*RhH(PF3)2 + *H → *Rh(PF3)2 + *H2 on Rh(111)
functional: optB88-vdW//rev-vdW-DF2
remark: the same calculation in rev-vdW-DF2 missed its lab check; a bond is so stretched that an adsorbate may be little more than its pieces; a ligand is bound by another atom than usual; the barrier may be far too high, as the path may not begin at the reactant's lowest pose; no saddle was found on the path
energy of the proposed path's top above the separately adsorbed reactants: 0.93 eV